DFT results

Al2SbAs in P-4m2, Sn on Sb's site, an ordered alloy
functional: r²SCAN+rVV10
Bader charge on Sn for defect charge state q = 0: -1.69 e
Bader charge on Sn for defect charge state q = -1: -2.06 e

(001) facet of SnF4, top Sn atom (originally bonded to 6 F) carrying 2 CH3COO (the surface has 2 F fewer), 1.65 nm² cell
functional: r²SCAN+rVV10
Sn Bader charge: 2.79 e
total Bader charge on the ligands: -1.12 e
outward movement of the Sn atom: 0.35 angstrom
shortest surface bond of the Sn atom: 2.06 angstrom
CN of Sn to the surface (remaining bonds, excluding ligands): 4